First-principles data

When a surface Hf atom (bonded to 6 O, and to Cl of the adsorbate; 1.1 Å below the adsorbate-free surface's top heavy atom) beside intact adsorbed BCl3 on hydroxylated m-HfO₂(001) slab with 7.6 bridge-bonded OH per nm² of surface (adsorbate coverage of 0.95 per nm²) is calculated with r2SCAN on r2SCAN+rVV10 geometries, the Bader charge of Hf (ground state) is 2.65 e and the Bader charge of Hf (with the core hole, counting its charge) is 2.77 e.